Si-site Sb at the Σ11 symmetric tilt grain boundary with (113) boundary plane and [1-10] tilt axis in fluorite CoSi2, 0.94 nm² per solute atom by DFT-PBEsol (remark: not checked against measurements) → segregation energy at the most stable site, relative to a substitutional site in bulk CoSi2 (negative = favorable segregation) -0.58 eV